DFT results

Formula & Space group & Case & Functional & Remark & Result & experiment \\
\hline
ordered Hg0.5Zn0.5S & R3m & - & HSE06 hybrid DFT & - & cell parameter a 3.999 Å; lattice constant c 19.79 Å & - \\
pyrite platinum pernitride & - & Mn_Pt, 6.25% Mn-doped & HSE06 hybrid DFT & - & cell parameter a 4.778 Å; mean dopant–neighbour distance over the 6 closest atoms 2.049 Å; change in cell volume per atom -0.300 % & - \\
copper aluminate spinel & - & Sc_Cu, substituted fraction x = 1/4 & DFT (PBEsol) & - & cell parameter a 8.133 Å; mean dopant–neighbour distance over the 4 closest atoms 1.963 Å; change in cell volume per atom 1.993 % & - \\
InBi2Se4 & Pbam & - & DFT (PBEsol) & - & cell parameter a 7.240 Å; unit cell dimension b 11.51 Å; lattice constant c 4.461 Å; ρ 7.584 g cm⁻³; mean nearest-neighbour (NN) spacing 2.813 Å; average distance between In and its 6 nearest neighbours 2.803 Å & - \\
Ti5Ta5Si6 & Amm2 & - & r2SCAN meta-GGA & - & cell parameter a 5.064 Å; unit cell dimension b 13.17 Å; lattice constant c 7.366 Å & - \\
6H-zinc sulfide & P63mc & Hg_Zn (site 1 of 3), 4.17% Hg-doped & HSE06 hybrid DFT & - & cell parameter a 3.850 Å; lattice constant c 18.88 Å; mean dopant–neighbour distance over the 4 closest atoms 2.509 Å; change in cell volume per atom 1.126 % & - \\
Ag14GaSn & Amm2 & - & r2SCAN meta-GGA & - & cell parameter a 9.435 Å; unit cell dimension b 5.861 Å; lattice constant c 10.21 Å & - \\
BaSr3Sb2O & I4mm & - & r2SCAN meta-GGA & - & cell parameter a 5.021 Å; lattice constant c 17.83 Å; ρ 4.874 g cm⁻³; mean nearest-neighbour (NN) spacing 2.921 Å; minimum interatomic distance 2.524 Å & - \\
Sr6S5Se & C2/m & Ba_Sr (site 1 of 2), substituted fraction x = 1/24 & r2SCAN meta-GGA & - & cell parameter a 7.472 Å; unit cell dimension b 12.94 Å; lattice constant c 7.471 Å; mean dopant–neighbour distance over the 6 closest atoms 3.129 Å; change in cell volume per atom 0.882 % & - \\
Ti5Co3 & P4/mmm & Ni_Co (13-fold site), substituted fraction x = 1/12 & r2SCAN meta-GGA & - & cell parameter a 2.990 Å; lattice constant c 12.70 Å; mean dopant–neighbour distance over the 13 closest atoms 2.750 Å; change in cell volume per atom 0.026 % & - \\
LiBa2ReN4 & P21/m & Tc substituting for Re, 1 in 4 & HSE06 hybrid DFT & - & cell parameter a 6.516 Å; unit cell dimension b 5.974 Å; lattice constant c 7.508 Å; mean dopant–neighbour distance over the 4 closest atoms 1.793 Å; change in cell volume per atom -0.304 % & - \\
RbAgO2 & Cmcm & - & HSE06 hybrid DFT & - & cell parameter a 4.721 Å; unit cell dimension b 12.41 Å; lattice constant c 5.906 Å; ρ 4.324 g cm⁻³; mean nearest-neighbour (NN) spacing 2.191 Å; minimum interatomic distance 1.982 Å & - \\
BaYAu2 & P4/mmm & Cu_Au, substituted fraction x = 1/16 & r2SCAN meta-GGA & - & cell parameter a 3.733 Å; lattice constant c 7.717 Å; mean dopant–neighbour distance over the 5 closest atoms 2.940 Å; change in cell volume per atom -0.276 % & - \\
PtTeS4 & P-1 & - & r2SCAN+rVV10 & - & cell parameter a 3.647 Å; unit cell dimension b 6.061 Å; lattice constant c 6.327 Å; ρ 5.723 g cm⁻³; mean nearest-neighbour (NN) spacing 2.452 Å; average distance between S and its 3 nearest neighbours 2.539 Å & - \\
Mg2Cd3ZnS6 & P3m1 & Ag substituting for Cd (site 1 of 3), 1 in 12 & r2SCAN meta-GGA & - & cell parameter a 4.036 Å; lattice constant c 19.91 Å; mean dopant–neighbour distance over the 4 closest atoms 2.509 Å; change in cell volume per atom -0.397 % & - \\
Mo3VTe8 & Pmm2 & - & r2SCAN+rVV10 & - & cell parameter a 3.549 Å; unit cell dimension b 14.05 Å; lattice constant c 6.180 Å & - \\
L12 VCo3 & - & Cd_Co, substituted fraction x = 1/24 & r2SCAN meta-GGA & - & cell parameter a 3.507 Å; mean dopant–neighbour distance over the 12 closest atoms 2.576 Å; change in cell volume per atom 2.723 % & - \\
hexagonal InGaO3 & P63/mmc & Al substituting for Ga, 25% Al & HSE06 hybrid DFT & - & cell parameter a 3.301 Å; lattice constant c 11.99 Å; mean dopant–neighbour distance over the 5 closest atoms 1.889 Å; change in cell volume per atom -1.394 % & - \\
plutonium disilicide & P6/mmm & - & DFT (PBEsol) & not the ground state & cell parameter a 4.049 Å; lattice constant c 3.755 Å & a = 3.884, c = 4.082 Å (β, AlB2 type) \\
ordered Mg0.25Cd0.5Hg0.25Te & Pm & - & HSE06 hybrid DFT & - & cell parameter a 7.988 Å; unit cell dimension b 4.635 Å; lattice constant c 8.000 Å & - \\
ZnFePO5 & P-1 & - & r2SCAN meta-GGA & - & cell parameter a 5.448 Å; unit cell dimension b 5.450 Å; lattice constant c 7.002 Å & - \\
CrPdP & P-62m & - & DFT (PBEsol) & - & cell parameter a 6.308 Å; lattice constant c 3.543 Å; ρ 7.728 g cm⁻³; mean nearest-neighbour (NN) spacing 2.402 Å; minimum interatomic distance 2.339 Å & - \\
Mo3S3Se2Te & P3m1 & P_Te, substituted fraction x = 1/4 & r2SCAN+D3(BJ) & - & cell parameter a 3.265 Å; lattice constant c 19.02 Å; mean dopant–neighbour distance over the 3 closest atoms 2.432 Å; change in cell volume per atom -1.640 % & - \\
SrPb3Te4 & Cmmm & - & r2SCAN meta-GGA & - & cell parameter a 9.322 Å; unit cell dimension b 13.18 Å; lattice constant c 4.653 Å & - \\
MgHf3Pd4 & P4/mmm & - & r2SCAN meta-GGA & - & cell parameter a 4.672 Å; lattice constant c 6.488 Å & - \\
TiSnTaSe6 & P3m1 & - & r2SCAN+D3(BJ) & - & cell parameter a 3.625 Å; lattice constant c 18.50 Å & - \\
cuprite (cuprous oxide) & - & Sb_Cu, substituted fraction x = 1/16 & r2SCAN meta-GGA & - & cell parameter a 4.324 Å; mean dopant–neighbour distance over the 2 closest atoms 2.249 Å; change in cell volume per atom 4.947 % & - \\
AgCNS & Pnnm & Se substituting for S, 12.5% Se & HSE06 hybrid DFT & - & cell parameter a 7.244 Å; unit cell dimension b 11.51 Å; lattice constant c 4.295 Å; average distance from the dopant site to its nearest neighbor 1.815 Å; change in cell volume per atom 1.352 % & - \\
Y3Mn2Ge7 & Cmmm & - & r2SCAN meta-GGA & - & cell parameter a 4.233 Å; unit cell dimension b 25.01 Å; lattice constant c 4.244 Å & - \\
Fe4RhNi3 & Pmma & Pt_Ni (site 3 of 3), substituted fraction x = 1/12 & DFT (PBEsol) & - & cell parameter a 8.265 Å; unit cell dimension b 5.073 Å; lattice constant c 4.369 Å; mean dopant–neighbour distance over the 12 closest atoms 2.590 Å; change in cell volume per atom 1.670 % & - \\
CoCu3Al & I4mm & - & DFT (PBEsol) & - & cell parameter a 2.662 Å; lattice constant c 16.56 Å; ρ 7.828 g cm⁻³; mean nearest-neighbour (NN) spacing 2.490 Å; minimum interatomic distance 2.455 Å & - \\
Ca2GaAl2 & C2/m & - & r2SCAN meta-GGA & - & cell parameter a 10.95 Å; unit cell dimension b 4.463 Å; lattice constant c 11.12 Å & - \\